DFT results

Ti5Ni3 [P4/mmm], (110) surface, 10.5 Å film / r2SCAN+rVV10 / surface energy: 2.22 J/m²
(100)-oriented CsGaP surface [No. 71], 5.8 Å thick / r2SCAN meta-GGA / surface energy: 0.70 J/m²
CoIn8 [P-62m], (10-10) surface, 20.2 Å film / DFT (PBEsol) / surface energy: 0.56 J/m²
(100)-oriented SrO3 surface [No. 41], 8.8 Å thick / r2SCAN meta-GGA / surface energy: 0.56 J/m²
(100)-oriented BaS3 surface [No. 41], 6.8 Å thick / HSE06 hybrid DFT / surface energy: 0.24 J/m²
(110)-oriented Ir4PtAl5 surface [No. 123], 4.1 Å thick / PET-OMAD-S (machine-learned potential) / surface energy: 1.95 J/m²
V4Fe5Al [P4/mmm], (110) surface, 8.0 Å film / MACE-MPA-0 (machine-learned potential) / surface energy: 2.30 J/m²
(010)-oriented Ti5V3C2N2 surface [No. 8], 10.2 Å thick / r2SCAN meta-GGA / surface energy: 2.44 J/m²
(11-20)-oriented Ru5RhPt2 surface [No. 156], 4.1 Å thick / DFT (PBEsol) / surface energy: 3.16 J/m²
(11-20)-oriented ordered Zr0.5Ti0.5C surface [No. 166], 9.5 Å thick / r2SCAN+rVV10 (remark: doubtful: it includes the strain energy of another functional's geometry) / surface energy: 3.70 J/m²
(10-10)-oriented HfTaN2 surface [No. 164], 10.3 Å thick / DFT (PBEsol) / surface energy: 0.54 J/m²
(100)-oriented Ag2ZnSiO4 surface [No. 82], 12.4 Å thick / DFT-LDA (remark: doubtful: it includes the strain energy of another functional's geometry) / surface energy: 1.10 J/m²
Sc2Pd2Ag [P4/mbm], (100) surface, 14.7 Å film / r2SCAN meta-GGA / surface energy: 1.48 J/m²
(001)-oriented Zr2RhNi6 surface [No. 12], 18.0 Å thick / DFT-LDA (remark: doubtful: it includes the strain energy of another functional's geometry) / surface energy: 2.77 J/m²
RhPt2 [I41/amd], (001) surface, 17.4 Å film / r2SCAN+rVV10 (remark: doubtful: it includes the strain energy of another functional's geometry) / surface energy: 2.76 J/m²
(110)-oriented Ta3VW4 surface [No. 123], 4.5 Å thick / r2SCAN+D3(BJ)-ATM+SOC (remark: doubtful: it includes the strain energy of another functional's geometry) / surface energy: 3.36 J/m²
(010)-oriented Sc2TiRu3Si3 surface [No. 38], 11.6 Å thick / HSE12 (remark: doubtful: it includes the strain energy of another functional's geometry) / surface energy: 2.47 J/m²
Cd2STe [R3m], (11-20) surface, 6.5 Å film / r2SCAN meta-GGA / surface energy: 0.31 J/m²
(110)-oriented Sc2PdAg surface [No. 225], 4.7 Å thick / HSE06 hybrid DFT (remark: doubtful: it includes the strain energy of another functional's geometry) / surface energy: 1.15 J/m²
(11-20)-oriented BaGaGeH surface [No. 156], 6.5 Å thick / DFT (PBEsol) / surface energy: 0.80 J/m²
(010)-oriented NbRu2NiAl2 surface [No. 38], 4.2 Å thick / DFT (PBEsol) / surface energy: 2.27 J/m²
(010)-oriented CsPdBr3 surface [No. 12], 5.4 Å thick / HSE06 hybrid DFT / surface energy: 0.04 J/m²
(100)-oriented Tl2ZnF4 surface [No. 139], 10.3 Å thick / DFT (PBEsol) / surface energy: 0.30 J/m²
(010)-oriented Cr2Ag2SbS6 surface [No. 12], 10.7 Å thick / DFT (PBEsol) / surface energy: 0.54 J/m²
(100)-oriented ZrAu2Al2 surface [No. 129], 6.1 Å thick / DFT-LDA (remark: doubtful: it includes the strain energy of another functional's geometry) / surface energy: 1.74 J/m²
(100)-oriented BaMnP surface [No. 129], 9.4 Å thick / r2SCAN meta-GGA (remark: doubtful: it includes the strain energy of another functional's geometry) / surface energy: 0.85 J/m²
(11-20)-oriented TiTa2WN4 surface [No. 156], 5.8 Å thick / HSE06 hybrid DFT (remark: doubtful: it includes the strain energy of another functional's geometry) / surface energy: 3.14 J/m²
(11-20)-oriented YGaGe surface [No. 156], 10.3 Å thick / WC (remark: doubtful: it includes the strain energy of another functional's geometry) / surface energy: 1.05 J/m²
Be6NiZn [R-3m], (11-20) surface, 7.3 Å film / r2SCAN+rVV10 / surface energy: 1.95 J/m²
(10-10)-oriented LiInSe2 surface [No. 166], 5.6 Å thick / DFT (PBEsol) / surface energy: 0.60 J/m²
YPtZnAl2 [I4mm], (100) surface, 6.1 Å film / HSE06 hybrid DFT (remark: doubtful: it includes the strain energy of another functional's geometry) / surface energy: 1.47 J/m²
(11-20)-oriented Y2NiAs2 surface [No. 194], 8.1 Å thick / HSE03 (remark: doubtful: it includes the strain energy of another functional's geometry) / surface energy: 1.37 J/m²